{"formula": "ScCrPoO6", "sg": "P-31c", "xc": "DFT (r2SCAN)", "electron density of states mass [m_e]": 9.1, "effective density of conduction states at 300 K [per cm³]": 6.8e+20, "distance to the next conduction band of its spin [eV]": 0.00, "hole mass [m_e]": 2.6, "hole density of states mass [m_e]": 5.0, "effective density of valence states at 300 K [per cm³]": 2.8e+20}